Computed values

* tetragonal CuK3O2 [P4_12_12]: r2SCAN band gap Eg neglecting spin-orbit coupling (r2SCAN) 2.01 eV
* triclinic NiNa4PoO6 [P-1]: r²SCAN+U average Bader charge of Na 0.87 e, average Bader charge of Ni 1.30 e, average Bader charge of Po 2.89 e, average Bader charge of O -1.27 e
* orthorhombic Ga2AuAgBa [Imm2]: r2SCAN lightness in the CIE L*a*b* color space 84, CIE a* 4, CIELAB b* (+ yellow, − blue) 5, C*ab 6
* Ba2CaNpS6 [P21/c]: r²SCAN+rVV10 effective mass of electrons along the crystallographic b axis 1.5 m0, me*[001] 3.1 m0
* rhombohedral C15H21Br3 [R3]: r²SCAN+rVV10 shifted to the HSE06 gap ordinary refractive index at 589 nm 1.85, refractive index at 589 nm for light polarized along c 1.73
* monoclinic SrAs2S4 [Cc]: r²SCAN+rVV10 E_hull 85 meV per atom, energy of cohesion 3.68 eV per atom, density 3.41 g/cc
* IrB [P-6m2]: r2SCAN volume 10.8 Å^3/atom
* V4W5Cr [P4/mmm]: r2SCAN C_abs/V of a small sphere in water (400–700 nm) 11 μm²/μm³, C_abs/V of a small sphere in water (700–1350 nm) 4.4 μm²/μm³
* tetragonal Cs3Ge2Br7 [I4/mmm]: r²SCAN+rVV10 average volume of cesium atoms by Bader partitioning 39.3 Å3, average volume of germanium atoms by Bader partitioning 16.8 Å3, average volume of bromine atoms by Bader partitioning 38.4 Å3
* monoclinic Pd2Ca3Sr [C2/m]: r²SCAN+rVV10 density of states at the Fermi level 0.48 per eV per atom
* hexagonal Zn3Cu2Ti [P6_3/mmc]: r2SCAN principal component of the electric field gradient at the titanium site -4.03 ×10²¹ V/m², asymmetry parameter of the electric field gradient at Ti 0.00, abs(CQ) for Ti 24.1 MHz, frequency of the uppermost Ti NQR line 5.16 MHz, principal component of the electric field gradient at the copper site 1.67 ×10²¹ V/m², asymmetry parameter of the electric field gradient at Cu 0.00
* tetragonal Ga2Ni2Mg [P4/mbm]: r2SCAN average Bader charge of Mg 1.55 e, average Bader charge of Ni -0.69 e, average Bader charge of Ga -0.09 e
* LiSrHoSe3 [C2/m]: r²SCAN+rVV10 (remark: 4f levels left out) E_hull 14 meV per atom, density 5.51 g/cc
* trigonal K3H2I [P-3m1]: r²SCAN+rVV10 me* in the ab plane 0.57 m0, me*[001] 0.61 m0
* tetragonal ZnTi2ZrN [P4/mmm]: r2SCAN imaginary part of the interband dielectric function at 3 eV 13, imaginary part of the interband dielectric function at 5 eV 8.3
* monoclinic Cu2VO7P [Cm]: r2SCAN energy separation to the next valence band of the same spin 0.04 eV
* monoclinic Ti6CN3 [P2_1/m]: r2SCAN unscreened plasma frequency 2.30 eV, rms electron group velocity at EF 2.37 ×10⁵ m/s, bulk resistivity × electron mean free path 23.6 ×10⁻¹⁶ Ω m², smallest intraband plasma frequency 1.82 eV, highest plasma frequency ωp in any direction 2.57 eV, product of resistivity and electron mean free path along the most favourable axis 20.5 ×10⁻¹⁶ Ω m²
* tetragonal MnOF [P4_12_12]: r²SCAN+U K0 170 GPa
* tetragonal GaCo2La5 [I4/mcm]: r2SCAN 5d orbital population per La atom (occupied states) 2.3, normalized first moment of the occupied La 5d projected density of states about EF -1.51 eV, 4f orbital population per La atom (occupied states) 0.2, normalized first moment of the occupied La 4f projected density of states about EF -1.00 eV, 3d orbital population per Co atom (occupied states) 7.9, normalized first moment of the occupied Co 3d projected density of states about EF -1.67 eV
* C26H38Cl2N2O4Ru2 [P-1]: r²SCAN+rVV10 abs(CQ) for Ru 80.4 MHz, frequency of the uppermost Ru NQR line 22.3 MHz, principal component of the electric field gradient at the chlorine site 15.9 ×10²¹ V/m², asymmetry parameter of the electric field gradient at Cl 0.10, abs(CQ) for Cl 31.3 MHz, frequency of the uppermost Cl NQR line 15.7 MHz
* monoclinic PtSbTe4 [P2/m]: r²SCAN+rVV10 density of states at the Fermi level 0.38 per eV per atom
* Ca6MgNi [R-3m]: r2SCAN elastic constant C11 26.7 GPa, elastic constant C12 20.9 GPa, elastic constant C13 9.8 GPa, elastic constant C33 41.4 GPa, elastic constant C44 10.3 GPa, elastic constant C14 1.9 GPa
* tetragonal PdMg2Si2 [P4/mbm]: r2SCAN elastic constant C11 181 GPa, elastic constant C12 81.7 GPa, elastic constant C13 53.0 GPa, elastic constant C33 152 GPa, elastic constant C44 7.6 GPa, elastic constant C66 71.0 GPa
* monoclinic Ba6As2PN [P2_1/c]: r²SCAN+rVV10 volume 35.0 Å^3/atom
* Mn2Co2GeSi [Pmc21]: r2SCAN elastic constant C11 266 GPa, elastic constant C12 153 GPa, elastic constant C13 99.4 GPa, elastic constant C22 297 GPa, elastic constant C23 124 GPa, elastic constant C33 204 GPa
* rhombohedral AuRh3B [R-3m]: r2SCAN Re εr at 633 nm wavelength -11, ε″(633 nm) 18
* trigonal Ge3Te2Se [P-3m1]: r²SCAN+rVV10 K0 59 GPa
* Ti5NbSn2 [P-4m2]: r2SCAN local magnetic moment on Nb -0.16 μ_B, local magnetic moment on Sn -0.03 μ_B
* monoclinic Pb2BrF3 [C2/m]: r2SCAN energy separation between the two highest valence bands 0.00 eV
* monoclinic PrLiO2 [P2_1/c]: r2SCAN energy separation between the two highest valence bands 0.13 eV
* tetragonal InMgSr [P4/nmm]: r2SCAN average Bader charge of Sr 1.30 e, average Bader charge of Mg 1.24 e, average Bader charge of In -2.55 e
* monoclinic U2MgRb2Te6 [C2/m]: r²SCAN+rVV10 abs(m_spin) on U (SOC) 2.06 μ_B